Calculated properties

* Mg3SiO4F2 (Pnma): HSE06 calculated Eg^dir 7.25 eV
* Mg2Ga (P-62c): r2SCAN total magnetic moment per atom 0.00 μB per atom
* K3AlF6 (Fm-3m): AFQMC on the volume (against r2SCAN) AFQMC volume correction -0.6 %
* CaAl2O4 (P2_1/m): diffusion Monte Carlo on cohesion (with LDA's fixed nodes) diffusion Monte Carlo cohesive energy 6.22 eV per atom
* Zn4Se3S (I-42m), reaction: release_Se: the RPA on a reaction (on r2SCAN's orbitals) RPA energy of the decomposition reaction yielding solid selenium 1.81 eV per Se atom
* Ta2WRu (Fm-3m), element: Ru: r2SCAN, calibrated δIS(⁹⁹Ru) 0.00 mm/s
* FeCo6Ga5 (Cmmm): r2SCAN shear modulus μ 94 GPa, Young's modulus (Y) 241 GPa
* NaCu(SO4)F (C2/c): r2SCAN+U calculated band gap Eg 2.55 eV
* FeWO4Cl (P4/nmm): HSE06+D3 largest local moment 3.97 μ_B, μ_0M_s 0.00 T, energy by which FM order is favored over the best competing order -22 meV per magnetic atom
* Ca3Si4 (P6_3/m), (11-20)-oriented surface: r2SCAN γ_surf 0.93 J m⁻²
* Ca2As3 (P2/c): HSE06 calculated Eg^dir 0.91 eV
* Pt5SnP (P4/mmm): r2SCAN shear modulus μ 41.5 GPa, Young's modulus (Y) 117 GPa